First-principles data

We ran r²SCAN on Ti substituting for V in VPO4F (C2/c) (1 in 4) and found that its M_tot per cell is 3.001 μ_B and its maximum local spin moment is 1.008 μ_B.

We ran r²SCAN+rVV10 on a hafnium atom occupying a lanthanum lattice site (Hf_La) in Cs2LaLuS4 (No. 164) (1 of 4 replaced) (remark: doubtful) and found that its M_tot per cell is 0.333 μ_B and its maximum local spin moment is 0.059 μ_B.

When a neutral copper antisite on the gallium site (Cu_Ga) in Cu2GaAlO4 (No. 51) (32-atom simulation cell) is calculated with M08-HX, the M_tot per cell is 2 μ_B and the maximum local spin moment is 1.079 μ_B.

When a hafnium atom occupying a tantalum lattice site (Hf_Ta) (site 2 of 2) in beta-BiTaO4 (1 of 4 replaced) is calculated with SOGGA11 (remark: doubtful: the moment doesn't fit the electron count, so bands are partly filled on this k-mesh), the M_tot per cell is 0.864 μ_B and the maximum local spin moment is 0.161 μ_B.

We ran LAK on Al5B20C2N23 (P1) (far pair) (remark: doubtful: the moment doesn't fit the electron count, so bands are partly filled on this k-mesh) and found that its M_tot per cell is 1.054 μ_B and its maximum local spin moment is 0.328 μ_B.

We ran r²SCAN+rVV10 on Bi substituting for Mn in MnZn2WO6 (R3) (1 in 4) (remark: not the ground state) and found that its M_tot per cell is 14 μ_B and its maximum local spin moment is 4.241 μ_B.

When a molybdenum atom occupying a calcium lattice site (Mo_Ca) in CaGa4O7 (No. 15) (1 of 4 replaced) is calculated with LDA, the M_tot per cell is 3.911 μ_B and the maximum local spin moment is 3.180 μ_B.

When a neutral silicon-site vacancy (V_Si) (site 1 of 3) in TiSi3O8 (No. 47) (36-atom simulation cell) is calculated with TPSS (remark: doubtful: the moment doesn't fit the electron count, so bands are partly filled on this k-mesh), the M_tot per cell is 3.708 μ_B and the maximum local spin moment is 0.427 μ_B.

When an yttrium atom occupying a palladium lattice site (Y_Pd) in L12 FePd3 (No. 221) (1 of 24 replaced) is calculated with r²SCAN+rVV10 (remark: doubtful), the M_tot per cell is 33.82 μ_B.

When a neutral Pb vacancy (site 1 of 3) in Pb4SSe3 (Pmm2) (32-atom cell) is calculated with LDA (remark: doubtful), the M_tot per cell is 0.001 μ_B.

We ran BLYP on a neutral arsenic-site vacancy (V_As) (site 3 of 4) in Ga7AlP4As4 (No. 160) (48-atom simulation cell) (remark: doubtful) and found that its M_tot per cell is 0.360 μ_B and its maximum local spin moment is 0.041 μ_B.

When a neutral phosphorus-site vacancy (V_P) in B4PAs2Sb (No. 25) (32-atom simulation cell) is calculated with GGA-PBEsol (remark: doubtful), the M_tot per cell is 0.452 μ_B and the maximum local spin moment is 0.074 μ_B.

When a tungsten atom occupying an aluminum lattice site (W_Al) in chalcopyrite AgAlTe2 (1 of 8 replaced) is calculated with GGA-PBEsol, the M_tot per cell is 1 μ_B and the maximum local spin moment is 0.609 μ_B.

When an antimony atom occupying a germanium lattice site (Sb_Ge) (site 2 of 2) in Sn2GeSi5 (No. 156) (1 of 6 replaced) is calculated with HSE (remark: doubtful), the M_tot per cell is 0.500 μ_B and the maximum local spin moment is 0.028 μ_B.

When a neutral O vacancy (2-fold site) in NiBi2PtO6 (R3) (30-atom cell) is calculated with BEEF-vdW, the M_tot per cell is 5.997 μ_B and the maximum local spin moment is 1.474 μ_B.

We ran MVS on a titanium atom occupying an yttrium lattice site (Ti_Y) in delafossite YCuO2 (No. 166) (1 of 7 replaced) and found that its M_tot per cell is 1.001 μ_B and its maximum local spin moment is 0.823 μ_B.